Relaxed structures from a DFT study of interstitial O at the threading screw (c-type) dislocation in AlN (P63mc)

They can include metastable forms and reference structures, such as a clean host or a free molecule. Learned potentials proposed many of the starting structures, and made any amorphous part.

The host after the guest has left (336 Al and 336 N atoms), relaxed in r2SCAN:
672
Lattice="17.0646 -18.8737 2.4891 20.2065 18.8737 -2.4891 0 0 9.9566" pbc="T T T"
N 26.65 11.675 -1.41
N 17.374 11.681 -1.317
N 15.829 14.349 -1.287
N 20.462 11.694 -1.197
N 23.557 11.693 -1.229
N 18.911 14.409 -1.091
Al 14.229 9.899 -1.017
N 22.013 14.404 -1.044
Al 26.675 9.872 -0.865
Al 15.798 7.228 -0.818
Al 17.35 9.889 -0.757
Al 15.791 12.555 -0.811
N 20.455 17.11 -0.794
Al 25.11 7.193 -0.736
Al 23.561 9.889 -0.683
Al 25.124 12.576 -0.669
Al 17.342 4.506 -0.552
Al 18.897 7.192 -0.64
Al 22.004 7.19 -0.612
Al 20.453 9.889 -0.645
Al 18.901 12.588 -0.615
Al 22.012 12.585 -0.567
Al 20.447 4.497 -0.46
Al 23.56 4.492 -0.507
Al 17.337 15.277 -0.5
Al 20.457 15.279 -0.384
Al 18.897 1.809 -0.229
Al 22.007 1.805 -0.219
N 4.914 4.514 -0.112
Al 1.795 0.89 0.084
Al 4.9 0.888 0.088
Al 35.917 0.888 0.123
N 7.981 4.627 0.094
Al 14.115 -0.925 0.2
Al 7.943 0.934 0.249
N 9.335 2.085 0.173
N 32.732 4.444 0.201
Al 26.555 -0.933 0.28
Al 32.585 0.938 0.261
N 9.599 7.224 0.401
Al 15.765 -3.586 0.494
Al 25.075 -3.588 0.509
N 30.769 1.718 0.459
Al 6.456 3.604 0.477
N 11.158 9.918 0.545
N 11.07 -4.513 0.603
Al 29.628 -1.357 0.59
N 11.158 4.517 0.588
N 29.763 -4.506 0.689
Al 11.062 1.504 0.673
N 29.644 4.516 0.715
Al 12.667 -3.536 0.826
Al 7.981 6.362 0.805
N 12.708 7.219 0.762
Al 26.607 -6.324 0.886
Al 28.078 -3.729 0.929
Al 9.449 3.782 0.881
N 28.17 7.201 0.891
N 14.257 9.916 0.885
N 31.419 -1.902 1.048
N 12.871 1.968 1.038
Al 31.2 3.522 1.004
N 26.631 9.88 1.035
N 7.985 -4.492 1.06
N 26.558 4.55 1.141
N 14.278 4.561 1.1
N 15.813 7.218 1.082
N 17.361 9.902 1.141
N 15.812 12.606 1.082
Al 11.134 -6.297 1.183
N 9.569 -1.74 1.226
Al 11.117 6.317 1.167
N 25.06 7.21 1.16
N 23.536 9.903 1.218
N 25.096 12.597 1.233
Al 9.576 -9.007 1.327
Al 29.736 -6.283 1.281
N 17.339 4.476 1.348
Al 29.759 6.296 1.296
N 18.896 7.184 1.26
N 21.985 7.188 1.289
Al 12.672 9.014 1.32
N 20.45 9.895 1.255
N 18.913 12.604 1.284
N 22.003 12.604 1.333
N 4.909 -4.478 1.351
N 27.975 1.911 1.384
N 20.432 4.475 1.441
N 23.519 4.485 1.393
N 17.374 15.303 1.392
Al 9.571 -3.623 1.514
N 6.438 -1.776 1.53
Al 28.218 8.986 1.478
Al 14.223 11.707 1.482
N 20.464 15.304 1.514
Al 8.022 -6.307 1.557
Al 31.309 -3.608 1.618
N 15.764 1.75 1.582
N 25.036 1.783 1.59
Al 12.701 3.688 1.56
Al 14.232 6.352 1.579
Al 15.784 9.015 1.628
N 3.359 -1.769 1.669
N 34.381 -1.742 1.653
N 18.872 1.769 1.673
N 21.972 1.771 1.683
Al 28.12 3.729 1.668
Al 26.631 6.339 1.662
Al 25.096 8.997 1.73
Al 26.656 11.653 1.673
Al 17.329 6.3 1.818
Al 18.892 8.989 1.807
Al 21.998 8.991 1.843
Al 17.345 11.69 1.757
Al 15.78 14.391 1.751
Al 6.476 -3.611 1.919
Al 29.536 1.037 1.853
Al 15.766 3.609 1.918
Al 20.438 6.293 1.92
Al 23.541 6.3 1.872
Al 20.452 11.685 1.879
Al 23.557 11.688 1.85
N 17.294 -0.931 1.991
N 20.409 -0.924 1.98
N 23.494 -0.926 2.011
N 1.804 0.929 1.982
N 4.907 0.934 1.992
N 35.956 0.94 2.006
Al 25.079 3.618 1.977
Al 18.904 14.375 1.989
Al 22.013 14.379 2.033
Al 3.365 -3.6 2.079
N 14.091 -0.977 2.12
N 26.494 -0.907 2.13
N 7.949 0.944 2.113
Al 18.875 3.601 2.079
Al 21.982 3.601 2.097
Al 7.89 -0.883 2.224
Al 10.677 -0.716 2.203
N 29.364 -0.681 2.186
Al 14.131 0.947 2.189
N 32.76 0.992 2.202
N 18.86 -14.377 2.326
N 18.865 -3.614 2.258
N 21.978 -3.612 2.273
Al 4.902 -0.908 2.335
Al 32.721 -0.946 2.257
Al 17.309 0.909 2.338
Al 26.555 0.925 2.272
Al 20.467 17.072 2.274
N 15.715 -14.389 2.416
N 20.425 -6.296 2.436
N 15.749 -3.622 2.389
N 25.088 -3.611 2.415
Al 1.806 -0.906 2.372
Al 35.953 -0.901 2.365
Al 20.421 0.909 2.37
Al 23.518 0.913 2.361
N 10.974 1.002 2.433
N 6.476 3.628 2.383
N 17.303 -11.698 2.51
N 20.423 -11.677 2.481
N 18.868 -8.994 2.517
N 21.979 -8.973 2.549
N 17.312 -6.307 2.49
N 23.544 -6.295 2.531
N 23.524 -11.634 2.602
N 15.756 -9.018 2.631
N 14.174 -11.709 2.691
N 25.104 -8.974 2.733
N 14.205 -6.348 2.691
N 12.638 -3.687 2.731
Al 15.737 -1.771 2.728
Al 18.859 -1.784 2.664
Al 21.958 -1.782 2.678
Al 3.359 1.786 2.669
Al 34.413 1.782 2.738
N 9.554 3.705 2.74
N 8.027 6.338 2.705
Al 20.419 -15.29 2.85
N 26.656 -6.286 2.788
N 28.182 -3.592 2.793
Al 25.025 -1.777 2.784
Al 6.439 1.792 2.772
Al 17.303 -15.295 2.867
N 12.637 -9.006 2.888
Al 20.423 -4.479 2.91
Al 28.115 -1.696 2.915
N 31.309 3.748 2.881
Al 14.162 -15.305 3.025
Al 18.872 -12.598 3.028
N 11.062 -11.69 3.004
Al 17.323 -4.485 2.965
Al 23.528 -4.477 2.991
Al 9.494 1.859 3.043
Al 4.91 4.492 2.963
Al 15.761 -12.61 3.13
Al 21.972 -12.579 3.076
Al 17.328 -9.907 3.141
Al 20.426 -9.885 3.104
Al 18.878 -7.188 3.068
Al 21.976 -7.172 3.094
N 11.086 -6.31 3.083
N 11.159 6.29 3.068
Al 23.518 -9.856 3.22
N 9.534 -8.996 3.225
Al 15.786 -7.218 3.192
N 29.783 -6.235 3.183
Al 14.241 -4.547 3.176
Al 7.979 4.534 3.225
N 29.729 6.318 3.194
N 12.709 8.988 3.22
Al 14.22 -9.914 3.323
Al 25.079 -7.173 3.273
Al 26.62 -4.467 3.263
Al 12.728 -1.963 3.318
Al 32.918 4.554 3.267
Al 12.642 -12.623 3.377
N 9.431 -3.727 3.384
Al 31.405 1.988 3.363
N 28.189 8.992 3.379
N 14.267 11.689 3.38
Al 26.637 -9.857 3.473
Al 12.679 -7.214 3.479
N 7.962 -6.332 3.458
N 31.337 -3.456 3.548
N 12.669 3.53 3.458
N 28.055 3.806 3.523
N 14.247 6.28 3.473
Al 9.567 7.21 3.471
N 15.807 8.984 3.526
Al 11.12 -9.907 3.63
Al 28.192 -7.155 3.584
N 29.659 1.534 3.61
N 26.594 6.353 3.564
N 25.077 9.003 3.631
Al 11.126 9.912 3.622
N 26.639 11.67 3.574
N 15.889 14.335 3.641
Al 11.105 -4.521 3.669
Al 29.729 -4.427 3.748
Al 11.075 4.508 3.686
N 17.345 6.271 3.718
N 18.91 8.971 3.707
N 21.999 8.983 3.745
N 17.386 11.664 3.653
Al 9.57 -7.215 3.843
N 6.438 -3.576 3.829
N 10.97 -1.371 3.8
N 15.783 3.565 3.809
Al 29.75 4.533 3.776
N 20.442 6.272 3.82
N 23.528 6.283 3.775
N 20.469 11.684 3.781
N 23.555 11.7 3.751
N 25.062 3.595 3.886
Al 12.662 7.204 3.851
N 18.946 14.377 3.89
N 22.029 14.401 3.934
N 3.35 -3.571 3.978
N 18.882 3.573 3.978
N 21.978 3.573 3.997
Al 28.213 7.206 3.969
Al 14.225 9.896 3.964
N 7.915 -0.865 4.071
N 14.123 0.867 4.104
N 26.594 0.927 4.141
Al 26.662 9.878 4.12
Al 15.815 12.546 4.15
Al 7.974 -4.597 4.176
Al 9.295 -2.056 4.205
N 4.895 -0.873 4.234
N 32.826 -0.875 4.184
N 17.308 0.876 4.231
Al 28.03 2.085 4.224
Al 14.196 4.494 4.153
Al 15.773 7.196 4.159
Al 17.346 9.874 4.219
N 20.524 17.101 4.175
N 1.814 -0.874 4.269
N 35.984 -0.864 4.254
N 20.428 0.881 4.27
N 23.532 0.885 4.265
Al 12.457 1.771 4.263
Al 26.586 4.612 4.276
Al 18.884 7.185 4.337
Al 25.08 7.227 4.251
Al 20.449 9.883 4.334
Al 23.55 9.9 4.299
Al 25.123 12.583 4.311
Al 4.91 -4.502 4.429
Al 17.311 4.495 4.424
Al 21.99 7.194 4.368
Al 18.912 12.568 4.367
Al 22.013 12.585 4.412
Al 20.429 4.496 4.519
Al 23.53 4.506 4.473
Al 17.389 15.246 4.477
N 15.806 -1.827 4.623
N 18.892 -1.811 4.563
N 22.006 -1.807 4.58
Al 31.266 -1.815 4.641
N 3.396 1.815 4.569
Al 15.706 1.804 4.601
N 34.503 1.839 4.621
Al 20.48 15.273 4.59
Al 6.443 -1.807 4.666
N 25.147 -1.794 4.688
Al 34.419 -1.821 4.669
N 6.529 1.815 4.673
Al 18.862 1.807 4.742
Al 25.083 1.828 4.7
N 17.314 -15.257 4.765
N 20.43 -15.257 4.75
N 20.444 -4.496 4.811
Al 3.362 -1.806 4.752
N 28.304 -1.76 4.84
Al 21.982 1.808 4.764
N 14.191 -15.235 4.914
N 18.879 -12.576 4.928
N 17.332 -4.511 4.865
N 23.573 -4.488 4.896
N 9.708 1.864 4.901
N 4.945 4.506 4.866
N 15.762 -12.575 5.03
N 21.99 -12.562 4.977
N 17.33 -9.899 5.041
N 20.439 -9.879 5.005
N 18.885 -7.195 4.968
N 22 -7.179 4.995
N 23.549 -9.861 5.119
N 15.789 -7.235 5.091
N 14.268 -4.622 5.072
Al 17.347 -0.883 5.064
Al 20.442 -0.883 5.059
Al 23.554 -0.874 5.094
Al 1.841 0.888 5.062
Al 4.948 0.885 5.076
Al 36.032 0.887 5.092
N 8.062 4.524 5.115
Al 17.319 -17.089 5.166
N 14.211 -9.885 5.223
N 25.121 -7.177 5.171
N 26.709 -4.472 5.159
N 12.917 -2.081 5.151
Al 14.307 -0.928 5.226
Al 26.69 -0.825 5.169
Al 33.067 0.827 5.15
Al 8.138 0.927 5.179
N 32.91 4.572 5.164
N 12.654 -12.533 5.27
Al 18.889 -3.58 5.336
N 29.572 -1.029 5.299
Al 29.834 0.931 5.333
N 31.558 1.942 5.259
Al 18.876 -14.393 5.402
N 26.673 -9.87 5.372
N 12.651 -7.214 5.381
Al 21.995 -3.576 5.35
N 9.612 7.207 5.369
Al 15.774 -14.396 5.491
N 11.091 -9.892 5.53
N 28.243 -7.172 5.482
Al 20.436 -6.275 5.514
Al 15.792 -3.599 5.454
Al 25.106 -3.562 5.506
Al 6.484 3.587 5.472
N 11.156 9.896 5.521
Al 17.333 -11.7 5.588
Al 20.428 -11.684 5.558
Al 18.883 -8.987 5.593
Al 21.979 -8.968 5.63
Al 17.34 -6.291 5.564
Al 23.541 -6.267 5.612
N 11.093 -4.511 5.568
N 11.181 4.511 5.579
Al 23.517 -11.658 5.689
Al 15.795 -9.01 5.71
N 9.541 -7.206 5.744
N 29.849 -4.448 5.655
Al 11.19 -1.499 5.651
N 29.745 4.512 5.668
N 12.706 7.201 5.748
Al 14.237 -11.678 5.764
Al 25.086 -8.967 5.81
Al 14.269 -6.356 5.784
Al 9.584 3.536 5.803
Al 8.021 6.304 5.775
Al 26.648 -6.262 5.856
Al 12.802 -3.777 5.86
Al 28.222 -3.521 5.853
Al 31.402 3.728 5.872
N 28.193 7.194 5.872
N 14.261 9.892 5.862
Al 12.68 -9.003 5.967
N 9.383 -1.963 6.017
N 14.268 4.491 6.036
N 26.648 9.893 6.019
Al 11.126 -11.682 6.089
Al 11.133 -6.309 6.148
N 7.974 -4.554 6.081
N 28.277 1.775 6.122
N 15.81 7.193 6.055
N 17.371 9.875 6.118
N 15.849 12.545 6.051
N 12.685 1.742 6.202
N 26.659 4.484 6.17
Al 11.115 6.294 6.157
N 18.904 7.176 6.238
N 25.092 7.189 6.15
N 20.457 9.89 6.235
N 23.549 9.898 6.199
N 25.11 12.606 6.21
Al 9.576 -8.997 6.304
Al 29.746 -6.252 6.254
N 4.913 -4.47 6.329
N 17.345 4.478 6.327
Al 29.781 6.287 6.268
N 21.999 7.18 6.27
Al 12.673 8.998 6.299
N 18.92 12.597 6.269
N 22.012 12.603 6.313
N 20.449 4.47 6.421
N 23.556 4.464 6.375
N 17.369 15.308 6.389
Al 9.551 -3.682 6.54
N 31.713 -1.883 6.511
N 15.817 1.777 6.506
Al 12.681 3.624 6.491
Al 14.228 6.306 6.533
Al 28.23 8.985 6.456
Al 14.234 11.682 6.45
N 20.473 15.307 6.491
Al 8.016 -6.343 6.56
N 34.599 -1.814 6.561
N 6.493 -1.745 6.563
N 25.167 1.738 6.604
N 18.899 1.771 6.644
Al 28.267 3.567 6.59
Al 26.674 6.302 6.649
Al 15.786 8.994 6.601
Al 31.404 -3.693 6.666
N 3.393 -1.765 6.654
N 22.016 1.766 6.666
Al 25.115 8.992 6.71
Al 17.363 11.657 6.739
Al 26.681 11.681 6.651
Al 17.334 6.297 6.797
Al 18.902 8.979 6.787
Al 22.008 8.987 6.823
Al 23.571 11.689 6.828
Al 15.837 14.29 6.773
Al 6.485 -3.603 6.899
Al 15.776 3.612 6.895
Al 20.448 6.289 6.899
Al 23.56 6.288 6.852
Al 20.461 11.684 6.86
N 17.346 -0.93 6.969
N 20.45 -0.924 6.958
N 23.577 -0.929 6.987
Al 30.343 -0.768 7.033
N 33.154 0.833 6.993
N 1.848 0.93 6.964
N 4.959 0.936 6.972
N 36.045 0.928 7
Al 25.131 3.59 6.961
Al 18.911 14.382 6.966
Al 22.023 14.382 7.011
N 17.358 -17.055 7.064
Al 3.377 -3.596 7.061
N 26.785 -0.977 7.091
N 14.303 -0.941 7.091
N 8.163 0.981 7.1
Al 18.888 3.601 7.054
Al 22.005 3.596 7.078
N 18.885 -3.613 7.237
N 22 -3.611 7.249
Al 8.124 -0.943 7.169
Al 11.576 0.72 7.182
Al 14.364 0.887 7.202
Al 26.803 0.92 7.231
N 18.889 -14.372 7.303
Al 33.145 -0.955 7.282
Al 4.949 -0.904 7.319
Al 17.354 0.911 7.311
Al 20.453 0.91 7.348
Al 23.583 0.909 7.339
Al 31.471 1.589 7.254
Al 20.478 17.073 7.264
N 15.773 -14.37 7.392
N 20.436 -6.297 7.414
N 15.774 -3.624 7.361
N 25.122 -3.613 7.398
N 11.279 -0.997 7.412
Al 1.849 -0.905 7.355
Al 36.06 -0.914 7.352
N 6.499 3.625 7.368
N 17.324 -11.688 7.489
N 20.439 -11.68 7.46
N 18.878 -8.993 7.495
N 21.99 -8.981 7.529
N 17.324 -6.307 7.466
N 23.552 -6.293 7.511
N 23.55 -11.666 7.585
N 15.77 -9.003 7.612
Al 18.894 -1.783 7.645
Al 3.393 1.789 7.647
N 14.214 -11.666 7.668
N 25.107 -8.986 7.707
N 14.223 -6.333 7.685
N 26.664 -6.313 7.746
N 12.697 -3.701 7.719
N 28.243 -3.651 7.739
Al 15.812 -1.788 7.749
Al 22.003 -1.78 7.653
Al 25.136 -1.765 7.733
Al 6.515 1.775 7.708
N 9.612 3.688 7.708
N 8.039 6.346 7.668
Al 17.343 -15.293 7.845
Al 20.445 -15.291 7.828
Al 34.5 1.762 7.794
N 31.318 3.436 7.76
N 12.647 -8.993 7.868
Al 17.339 -4.489 7.94
Al 20.439 -4.478 7.888
Al 4.923 4.486 7.945
Al 14.252 -15.302 7.996
Al 18.886 -12.596 8.007
N 11.095 -11.68 7.993
Al 18.886 -7.188 8.046
N 11.092 -6.285 8.05
Al 23.544 -4.472 7.974
Al 12.757 -1.855 8.022
Al 15.784 -12.597 8.106
Al 21.986 -12.588 8.057
Al 17.337 -9.901 8.122
Al 20.434 -9.887 8.083
Al 21.984 -7.176 8.072
N 11.162 6.31 8.059
Al 23.53 -9.877 8.195
N 9.542 -8.982 8.205
Al 15.798 -7.21 8.18
Al 25.083 -7.185 8.244
N 29.778 -6.292 8.154
Al 14.271 -4.53 8.204
Al 26.639 -4.505 8.213
Al 8.008 4.547 8.154
N 29.747 6.207 8.169
N 12.711 8.995 8.199
Al 14.236 -9.892 8.308
Al 28.168 -1.895 8.266
Al 9.524 1.966 8.296
Al 32.863 4.396 8.255
Al 12.704 -12.566 8.375
Al 26.636 -9.877 8.448
N 9.582 -3.525 8.439
N 12.821 3.729 8.361
N 14.288 6.335 8.434
N 28.201 8.958 8.355
N 14.263 11.685 8.352
Al 12.684 -7.202 8.454
N 8.002 -6.277 8.455
N 31.412 -3.755 8.518
N 28.182 3.494 8.503
N 26.642 6.272 8.54
Al 9.568 7.21 8.454
N 15.818 9.002 8.502
Al 11.128 -9.897 8.61
Al 28.185 -7.185 8.563
Al 11.146 4.523 8.646
N 25.096 8.98 8.606
Al 11.122 9.899 8.602
Al 11.176 -4.503 8.666
N 29.879 -1.188 8.693
N 17.359 6.282 8.699
N 23.546 6.268 8.75
N 18.913 8.978 8.688
N 22.004 8.981 8.722
Al 9.588 -7.198 8.834
Al 29.746 -4.518 8.752
N 6.467 -3.561 8.79
N 11.283 1.375 8.779
N 15.815 3.579 8.805
Al 29.811 4.4 8.765
N 20.453 6.273 8.799
Al 12.679 7.217 8.818
N 25.094 3.554 8.853
N 3.367 -3.569 8.96
N 14.34 0.868 9.049
N 18.903 3.574 8.954
N 21.997 3.571 8.975
Al 28.236 7.164 8.95
Al 8.054 -4.49 9.134
N 8.129 -0.862 9.085
N 32.963 -0.818 9.124
N 26.735 0.84 9.144
Al 31.546 -1.996 9.164
Al 9.792 -1.767 9.245
N 4.946 -0.871 9.213
N 17.363 0.877 9.211
N 20.45 0.879 9.246
N 23.561 0.873 9.232
Al 12.959 2.059 9.183
Al 26.662 4.505 9.213
Al 14.277 4.6 9.152
N 1.826 -0.874 9.254
N 35.997 -0.871 9.256
Al 4.938 -4.491 9.405
N 18.86 -1.811 9.545
N 3.351 1.816 9.545
Al 28.205 1.91 9.53
Al 6.546 -1.8 9.583
N 21.97 -1.812 9.55
N 25.052 -1.821 9.623
N 6.444 1.832 9.604
Al 15.812 1.81 9.642
Al 25.14 1.795 9.65
N 17.331 -15.256 9.746
N 20.445 -15.255 9.728
Al 3.391 -1.802 9.726
N 15.725 -1.813 9.651
Al 34.43 -1.781 9.718
N 34.274 1.799 9.695
N 17.303 -4.506 9.844
N 20.425 -4.498 9.788
N 14.219 -15.286 9.898
N 18.879 -12.574 9.907
N 18.871 -7.194 9.948
N 23.539 -4.503 9.873
N 12.546 -1.863 9.88
N 15.758 -12.584 10.006
N 21.993 -12.569 9.957
N 17.318 -9.895 10.022
N 20.432 -9.881 9.984
N 21.985 -7.185 9.972
Al 20.418 -0.885 10.036
N 23.54 -9.871 10.094
N 15.758 -7.215 10.078
N 25.091 -7.215 10.145
N 26.612 -4.6 10.109
N 14.187 -4.527 10.095
N 27.944 -2.079 10.082
Al 17.307 -0.882 10.053
Al 23.511 -0.885 10.064
Al 17.362 -17.086 10.155
N 14.195 -9.911 10.209
N 12.638 -12.636 10.275
Al 18.869 -3.581 10.314
Al 21.974 -3.578 10.328
Al 18.885 -14.391 10.382
N 26.667 -9.877 10.351
N 12.634 -7.216 10.352
Al 15.774 -14.402 10.47
Al 20.428 -11.686 10.536
N 11.088 -9.923 10.509
N 28.223 -7.197 10.468
Al 17.323 -6.288 10.547
Al 20.424 -6.277 10.492
Al 17.325 -11.7 10.566
Al 18.875 -8.987 10.572
Al 21.973 -8.972 10.605
Al 23.527 -6.279 10.585
Al 14.217 -11.72 10.75
Al 23.52 -11.664 10.658
Al 15.775 -9.007 10.69
N 9.544 -7.209 10.731
Al 25.073 -8.987 10.787
Al 14.225 -6.307 10.757
Al 12.671 -9.009 10.945
Al 11.119 -11.726 11.064
N 17.283 -17.062 12.055
